DFT results

crystal  symmetry  case  functional  lattice constant a [Å]  lattice constant c [Å]  mean distance from the doped site to its 12 nearest neighbours [Å]  change in volume per atom [%]
Mn-Fe-Pd-Ni compound Mn3Fe2Pd2Ni3  P4mm  point defect Zn(Mn) (site 2 of 3), 8.33% Zn  DFT (PBEsol)  2.701  16.92  2.561  -0.092